Simulation summary

Compound, System, Method, Shortest Mg-Al distance from the solute [angstrom], QTAIM charge of the Mg solute [e], Voronoi volume VV of solute Mg [Å³]
Mg at the Σ3 (112)[1-10] symmetric tilt grain boundary in fcc Al, "most stable site, one solute atom per 0.78 nm²", r²SCAN, 2.84, 1.53, 19.0